{"compound": "MoTiN2", "space_group": "P-6m2, #187", "method": "optB88-vdW", "atomic volume [Å3/atom]": 11.6}
{"compound": "sinoite (disilicon dinitride oxide)", "system": "+2% uniaxial strain along [001], other dimensions held", "method": "PET-OMat-S+D3(BJ) (machine-learned potential)", "energy relative to the unstrained structure [meV atom⁻¹]": 4.458, "stress along the uniaxial loading direction (positive for tension) [GPa]": 6.035}